Simulation summary

HSE06, without spin-orbit coupling gives Ca3ScPS3 in P4/mmm (light: sun, lifetime: 1, gap: HSE06, bands: semilocal) a calculated band gap in the cell of 0.80 eV. HSE06, with r2SCAN's spin-orbit correction gives MgGaAlSnAs₄ in I4̄ a calculated band gap in the cell of 1.26 eV.